Simulation summary

β-Ga₂Se₃ (0 1 0) (Cc), 17.5 Å film by PBEsol -> VBM depth below vacuum 5.4 eV